DFT results

According to r2SCAN+rVV10, a Na interstitial (Na_{i}) in ordered Cd0.25Zn0.75Te (P-43m) (remark: may include the filling of a band) has a binding energy (BE) of one additional Na atom of -0.72 eV and an intercalation voltage for one added Na atom of -0.72 V.
At the r2SCAN+rVV10 level, Ba15MoP48 (P1) (nonmagnetic calculation) shows a crystallographic density D_x of 3.82 g/cm³ and a cohesive energy of the solid of 4.02 eV per atom.
According to r2SCAN+rVV10, the (1 1 1) facet of thallium hexachlorostannate (Tl2SnCl6) (Fm-3m) has a semilocal IP of 7.56 eV and a semilocal electron affinity χ = E_vac − E_C of 4.76 eV.
At the DFT-r2SCAN level, the (1 1 0) facet of AgCd (Pm-3m) shows a specific surface energy of 0.84 J/m2.